First-principles data

Compound & Symmetry & Case & Theory & Result \\
\hline
Ag$_{3}$CuGe$_{2}$Se$_{8}$Zn$_{2}$ & C2 & - & PET-OMat-S (machine-learned potential) & compression modulus 51 GPa \\
A15 PdV$_{3}$ & - & substitutional molybdenum on the vanadium site (Mo$_{V}$), 8.33% Mo substitution & GGA-PBEsol & density of states within about 0.4 eV of the Fermi energy 1.314 states/eV per atom \\